Formula & Case & Method & Remark & Result \\
\hline
gallium dangling bond back-bonded to three N atoms with an S atom added, near the interface of SiO2 on the polar faces of GaN & 0.7 Å into the GaN from interface 1, the Ga face, (0001), of GaN against SiO2 & HSE06 & one site in one model; the passivant also bonds to other atoms; this method missed its lab check & isotropic 33S hyperfine splitting constant of the atom bearing the most spin density, in the +2 charge state 31.7 MHz \\
V_O–S complex near the a-SiO2/a-InGaZnO4 interface & 3.3 Å into the amorphous InGaZnO4 from interface 1 & HSE06 & one site in one model; this method missed its lab check & isotropic 33S hyperfine splitting constant of the atom bearing the most spin density, in the +1 charge state 24.3 MHz \\